Calculated properties

We ran HISS on a missing zirconium atom complexed with a missing oxygen atom in HfZrO4 [#7] (O site, CN = 1 Hf + 2 Zr, ⟨d⟩ = 2.11 Å, M = 0 μB (q = 0) and 1 μB (q = -1)) (remark: one charge is never the lowest (negative U); the carrier changes its orbital on the way; one vibration describes it poorly; the host also self-traps holes; from an extrapolated curve; such barriers missed their lab check, and real ones can be far lower) and found that its activation barrier for capture of a hole at charge -1, Marcus model is 0.17 eV. When a missing indium atom complexed with a magnesium-for-indium substitution in bixbyite In2O3 [#206] (on In bonded to 6 O at 2.18 Å on average and In bonded to 6 O at 2.19 Å on average, magnetization 0 μB per cell at charge -2 and 1 μB per cell at charge -3, not the lowest-energy form at charge -2) is calculated with HISS (remark: one charge is never the lowest (negative U); a lower electronic state was found; the pair isn't bound at some charges; one vibration describes it poorly; the host also self-traps holes; from an extrapolated curve; such barriers missed their lab check, and real ones can be far lower), the activation barrier for capture of a hole at charge -3, Marcus model is 0.11 eV. We ran HSE06 on substitutional platinum complexed with substitutional germanium in diamond cubic Si (total spin moment of 1 μB in the +1 charge state and 0 μB in the 0 charge state) (remark: the spin is unsure; the pair isn't bound at some charges; the carrier changes its orbital on the way; such barriers missed their lab check, and real ones can be far lower) and found that its activation barrier for capture of a hole at charge 0, Marcus model is 0.06 eV.